First-principles data

Task: estimate the r2SCAN-D4//ωB97X-D3(BJ) result for the RhClF$_5$···Al(CH$_3$)$_2$F product complex formed by gas-phase ligand exchange between RhF$_6$ and Al(CH$_3$)$_2$Cl (total spin 3/2) (remark: not checked against measurements).
Answer: H$_{rel}$ (298 K, separated reactants as zero) -378.1 kJ/mol

Q: What does ωB97M-V//ωB97X-D3(BJ) give for the reactant complex of the gas-phase ligand exchange Ru(CH3)Cp(CO)2 + AlH3 → RuH(CH3)(CO)2 + AlH2Cp (calculated as a singlet) (remark: not checked against measurements)?
A: The H$_{rel}$ (298 K, separated reactants as zero) is -49.7 kJ/mol.

Q: What does PW6B95-D3(BJ)//ωB97X-D3(BJ) give for the product complex for MoOF$_4$ + Si(NH$_2$)$_4$ → MoO(NH$_2$)F$_3$ + SiF(NH$_2$)$_3$ in the gas phase (singlet; second reactant: a molecular model of an amino group; surface modeled: silicon nitride) (remark: not checked against measurements)?
A: The H$_{rel}$ (298 K, separated reactants as zero) is -141.8 kJ/mol.

Q: What does ωB97M-V//ωB97X-D3(BJ) give for a ligand-exchange intermediate for WO2Cl2(g) + AlH3(g) → WH(O)2Cl(g) + AlH2Cl(g) (singlet state, old and new bonds both present) (remark: not checked against measurements)?
A: The H$_{rel}$ (298 K, separated reactants as zero) is -92.6 kJ/mol.